Calculated properties

With r²SCAN, we obtain for an O atom (bonded to 2 In and 2 Zn; 3.00 Å from the defect) at interstitial H (charge -1; as H on metal; nearest metals In at 1.7 Å, Zn at 2.4 Å, Zn at 2.4 Å, Zn at 2.5 Å and In at 2.8 Å) in amorphous In-Ga-Zn oxide (In:Ga:Zn = 3:1:2) (remark: not checked against measurements; a learned potential made the glass; usually not the lowest form at this charge; without the cell's charged background, about 0.2 eV higher per unit of positive charge; with the core hole its sign may differ) an initial-state O 1s binding-energy shift (relative to its element's mean in the defect-free film) of 0.01 eV and an initial-state O 1s binding-energy shift (relative to the same atom without the defect) of -0.07 eV. Calculations on H on O's site in alpha-Al2O3 (space group R-3c) (charge +1, no free-carrier scattering, 1e20 defects/cm³, averaged over directions) with HSE06 (partly with r2SCAN force constants) + T-matrix and Boltzmann transport (remark: the same calculation in r2SCAN missed its lab check on dopants that give free carriers; the defect's scattering is probably a little low) yield a lattice thermal conductivity at 300 K (free paths limited by boundaries to 20 nm) of 11.9 W/(m K), a lattice thermal conductivity at 300 K (free paths limited by boundaries to 100 nm) of 19.6 W/(m K) and a lattice thermal conductivity at 300 K (free paths limited by boundaries to 1000 nm) of 28.8 W/(m K). With r2SCAN + Boltzmann transport with a constant mean free path, we obtain for MoPt₂ (space group Immm) (relaxed using the r2SCAN functional, a the shortest axis and c the longest) (remark: this method missed its lab check; the lattice has imaginary phonons at 295 K in one or more functionals; so anisotropic that a polycrystal's value can lie far from the mean) an apparent carrier density from the size of the mean Hall coefficient at 295 K of 5.94 ×10²² cm⁻³ and a Hall mobility at 295 K per nm of mean free path of 1.25 cm²/(V s). Calculations on initially bare α-quartz SiO2(0001), closed by siloxane bridges, after adsorbing 7.0 HF per nm² (1.44 nm² cell) with r2SCAN+rVV10 (remark: a rebuilt layer, which a real surface needn't reach; from a provisional projection) yield a mean ICOHP of the intact back bonds to Si before the modification (surface O bonded to 1 H of the added atoms) of -9.11 eV and a mean ICOHP of the intact back bonds to Si after the modification (surface O bonded to 1 H of the added atoms) of -9.53 eV. With r2SCAN with half a core hole, we obtain for an O atom (neighbours Ga at 1.78 Å (which has 4 O), Ga at 1.85 Å (4 O), In at 2.16 Å (6 O); 2.92 Å from the defect) at an O vacancy (charge +2; the missing O was bonded to 1 In and 2 Ga; nearest metals Ga at 2.6 Å, In at 2.7 Å, Ga at 2.8 Å, Zn at 3.3 Å and Ga at 3.3 Å) in amorphous InGaZnO_x (In/Ga/Zn molar ratio 2/1/2) (smeared by 1 eV, energy axis anchored to the peak position measured for ZnO) (remark: such values missed their lab check; a learned potential made the glass) an onset of the O K-edge absorption (where the cross-section reaches 0.25 Mb) of 532.50 eV, a centroid of the O K-edge absorption (over 528 to 548 eV) of 539.18 eV, a peak energy of the O K-edge absorption (1st of 3 peaks) of 534.5 eV, a peak energy of the O K-edge absorption (2nd of 3 peaks) of 536.3 eV and a peak energy of the O K-edge absorption (3rd of 3 peaks) of 538.0 eV. Calculations on the gas-phase electron–PdOF collision process yielding the PdO⁺ fragment ion, a neutral F atom and 2 free electrons with r2SCAN-D4//ωB97X-D3(BJ) (remark: not checked against measurements) yield a thermochemical threshold energy at 0 K of 12.99 eV. Calculations on the etch step (*Ge)GeF3 + HF(g) → *GeH + GeF4(g) (HF breaking the last Ge-Ge back bond; once the site has reacted with 2 F2) on F-terminated Ge(100)-(2×1) (one F per dimer atom) (lateral cell size: 1.28 nm²) with r2SCAN+rVV10 (remark: not checked against measurements; may include the relief of strain in an etched pit) yield a reaction energy (from the separated reactants to the separated products) of 0.46 eV. With r2SCAN+rVV10, we obtain for a free-standing (111) film of 2 cation layers cut from cubic (Fm-3m) ZrO2 (bare, held to its symmetry) (remark: not checked against measurements; keeps its phase only while its symmetry is held) a spacing between cation layers 1 and 2 (counted from the surface, mean of both faces) of 2.847 Å. Calculations on I loss from SiH₂I₂* to give SiH₂I* and I* on the Si-terminated (111) facet of CoSi₂ already carrying 16.1 Si adatoms per nm² (periodic surface cell of 1.12 square nanometres) with r2SCAN+rVV10//rev-vdW-DF2 (remark: not checked against measurements) yield a reaction energy (each species adsorbed separately) of -1.27 eV. With DD-RSH-CAM, we obtain for tungsten incorporated on the cerium sublattice in ceria (cerium(IV) oxide) (space group Fm3̄m) an emission width at 300 K (hole capture at charge +1) of 0.67 eV. With LAK, we obtain for BaAg₅ (space group P6/mmm) (remark: not checked against measurements) a product ρλ of resistivity and mean free path (constant mean free path, along a) of 22.7 ×10⁻¹⁶ Ω m², a product ρλ of resistivity and mean free path (constant mean free path, along c) of 8.98 ×10⁻¹⁶ Ω m² and a product ρλ of resistivity and mean free path (constant mean free path, averaged over directions) of 15.0 ×10⁻¹⁶ Ω m². Calculations on a free-standing 1.4 nm thick (110) film of cobalt aluminide (space group Pm3̄m) (7 ML, T = 300 K, I ∥ [11̄0]) with PBEsol (remark: not checked against measurements) yield a ballistic conductance per width (Fermi level shifted by -0.2 eV) of 8.78 G₀/nm, a ballistic conductance per width (Fermi level shifted by -0.1 eV) of 8.03 G₀/nm, a ballistic conductance per width (Fermi level shifted by +0.1 eV) of 7.57 G₀/nm and a ballistic conductance per width (Fermi level shifted by +0.2 eV) of 10.2 G₀/nm. Calculations on Y adatom on free-standing 1L 1H-WS₂ with one V_W point defect with r2SCAN+rVV10 (remark: not checked against measurements; a trap on the path costs more to leave; leaving the opening costs more) yield a barrier to pass through the sheet from where it lands of 0.16 eV. With r2SCAN+rVV10//rev-vdW-DF2, we obtain for surface decomposition of SiH₂F* to SiHF* + H* on the Si termination of NbSi₂(101̄2) (remark: the same calculation in rev-vdW-DF2 missed its lab check; further bonds break past the saddle) an activation barrier from the adsorbed reactant of 0.14 eV. With harmonic transition-state theory on optB88-vdW//rev-vdW-DF2, we obtain for the reaction Si(CH3)3(N(C(CH3)(NCH3))(CH3))* → Si(CH3)2(N(C(CH3)(NCH3))(CH3))* + CH3* on Ru(0001) (remark: the same calculation in rev-vdW-DF2 missed its lab check on barriers) a log10 of the forward rate constant in s⁻¹ (200 °C) of 5.1, a log10 of the forward rate constant in s⁻¹ (300 °C) of 6.4, a log10 of the forward rate constant in s⁻¹ (400 °C) of 7.2, a log10 of the backward rate constant in s⁻¹ (300 °C, per site at unit coverages) of -2.7 and a log10 of the reaction probability per collision from the gas (300 °C) of 0.0. Calculations on an isolated K⁰–W⁰ atom pair (lowest-lying state found, measured from the free-atom dissociation limit) with scalar-relativistic ωB97M-V (remark: not checked against measurements; lacks spin-orbit coupling, which matters here) yield an interaction energy (1 Å apart) of 144.9 eV, an interaction energy (1.1 Å apart) of 94.26 eV, an interaction energy (1.2 Å apart) of 62.46 eV, an interaction energy (1.3 Å apart) of 41.90 eV, an interaction energy (1.4 Å apart) of 28.28 eV and an interaction energy (1.5 Å apart) of 18.96 eV.